{"compound": "amorphous HfO₂ with 6.7 F/nm²", "system": "reaction Hf(C2H5)* + 3 F* → Hf vacancy + HfF3(C2H5)(g) at a top Hf atom (originally bonded to 5 F and 1 O), surface unit cell of 1.19 nm²", "method": "rev-vdW-DF2//r2SCAN+rVV10", "remark": "not checked against measurements; one patch of a glass that a learned potential made; the surface is metastable, as it has a lower form", "energy cost of releasing the etch product from the surface into the gas phase [eV]": 3.39}